Simulation summary

The (010) surface of Sc3InAlN5 in Imm2 (6.8 Å film) was studied in DFT (PBE), where its surface energy equals 0.97 J/m2. Within SevenNet-0 (machine-learned potential), the (110) surface plane of cubic Li₂AuGa in F4̄3m, cubic (film thickness 6.5 Å) is found to have a surface energy of 0.58 J/m2. Within PET-OMat-S (machine-learned potential), the (112̄0) surface plane of hexagonal NiPt in P6̄m2, hexagonal (film thickness 6.7 Å) is found to have a surface energy of 2.20 J/m2. Within PET-OMat-S+D3(BJ) (machine-learned potential), the (112̄0) surface plane of trigonal InAl₂N₃ in P3m1, trigonal (film thickness 4.9 Å) is found to have a surface energy of 2.06 J/m2. The (112̄0) surface plane of NiAs-type CrTe (film thickness 4.1 Å) was studied in PET-OMat-S (machine-learned potential), where its surface energy equals 0.22 J/m2. Within DFT-LDA, the (001) surface of KI in Fm-3m (10.5 Å film) (remark: doubtful: it includes the strain energy of another functional's geometry) is found to have a surface energy of 0.15 J/m2. Experimentally, it has a surface energy of 0.139 J/m² ((001) face, extrapolated to 0 K, cleavage or contact angle). Within SCAN, the (112̄0) surface plane of wurtzite BeO (film thickness 13.5 Å) (remark: doubtful: it includes the strain energy of another functional's geometry) is found to have a surface energy of 1.63 J/m2. Within DFT-LDA, the (110) surface plane of bcc Ta (film thickness 18.6 Å) (remark: doubtful: it includes the strain energy of another functional's geometry) is found to have a surface energy of 2.73 J/m2. In the lab, Ta (bcc, Im-3m) shows a mean surface energy of 2.8 J/m².